First-principles data

PBEsol ΔSCF on r²SCAN+rVV10 geometries predicts that a C atom (in C12H33N4Ti; bonded to 3 H and C; one of 4 alike) of reacted Ti(NEtMe)4 (turned into C12H33N4Ti (with H from the slab, on O)) on α-cristobalite SiO₂(101) with 4.9 Q³ silanols/nm² (coverage 0.61 per nm²) (remark: its lab check passed, but had no case like this; other products may be lower) has a C 1s binding energy (referenced to the vacuum level of the adsorbate-free surface, calibrated to one measured line) of 290.11 eV.